Simulation summary

HSE06 run on Nb on Hf's site in a stack of monoclinic HfO2(010) between TiN(001) electrodes, 3.1 Å from the electrode's outer plane at interface 1, in the monoclinic HfO2, at a site bonded to 7 O, 9.4×10¹³ per cm² (remark: one site in one model; includes another atom's leaving its site; includes a wider rearrangement of the stack; another form of the defect shifts it differently; only its sign was checked against measurements) finished: shift of the electron barrier (positive if the effective work function rises) = 0.19 eV